Calculated properties

regular Hf-O bond in the interfacial region of orthorhombic Hf0.5Zr0.5O2(100) on amorphous Al2O3, 0.0 Å into the amorphous Al2O3 from interface 1, total charge 0, reaction: among the atoms of Hf-O + H2O, a step that breaks Al-O, Al-O, Al-O and O-H and forms Zr-O, Hf-O, Al-O, Al-O, Al-O and O-H / RPBE (remark: one path at one site in one model; not checked against measurements) / relative energy of the initial state (zero: separated neutral site and H2O gas molecule) 0.54 eV / final-state energy on the reaction path, measured from the unreacted neutral site and isolated H2O 0.90 eV
normal As–As bond in the vicinity of the GaAs(001)/Al2O3 interface (GaAs with As termination), 1.5 Å into the GaAs from interface 2, the lower As-terminated (001) face of GaAs against Al2O3, total charge 0, reaction: As-As + H2O → As-OH + H-As / r2SCAN+rVV10 (remark: one path at one site in one model; may include a change elsewhere in the stack; not checked against measurements) / relative energy of the initial state (zero: separated neutral site and H2O gas molecule) -1.50 eV / final-state energy on the reaction path, measured from the unreacted neutral site and isolated H2O -0.36 eV
regular Hf-O bond in the interfacial region of orthorhombic HfO2(100) on amorphous SiO2, 0.6 Å into the orthorhombic HfO2 from interface 1, total charge 0, reaction: Hf-O + H2O → Hf-OH + H-O / RPBE (remark: one path at one site in one model; not checked against measurements) / relative energy of the initial state (zero: separated neutral site and H2O gas molecule) 0.01 eV / final-state energy on the reaction path, measured from the unreacted neutral site and isolated H2O 0.63 eV
a regular Ge-Ge bond near the interface of GeO2 on Ge(001) (model 2), 0.0 Å into the Ge from interface 1, total charge 0, reaction: Ge-Ge + H2O → Ge-OH + H-Ge / RPBE (remark: one path at one site in one model; the bonds that change differ from those named; not checked against measurements) / relative energy of the initial state (zero: separated neutral site and H2O gas molecule) 0.53 eV / transition-state energy relative to the isolated neutral site and gas-phase H2O 2.12 eV / final-state energy on the reaction path, measured from the unreacted neutral site and isolated H2O 1.21 eV
intact C-O bond near the SiO2/4H-SiC interface on the (1-100) face, 0.4 Å into the amorphous SiO2 from interface 1, total charge 0, reaction: C-O + H2O → C-OH + H-O / RPBE (remark: one path at one site in one model; may include a change elsewhere in the stack; the reactants have a lower arrangement; not checked against measurements) / relative energy of the initial state (zero: separated neutral site and H2O gas molecule) 1.25 eV